DFT results

Sn2SbNbO6 [Pmm2], in the unit cell of Pb2SbNbO6 / PBEsol / DOS near EF (about ±0.2 eV) 0.229 states/eV per atom
Ti4NbN5 [R-3m] / rev-vdW-DF2 / DOS near EF (about ±0.2 eV) 0.409 states/eV per atom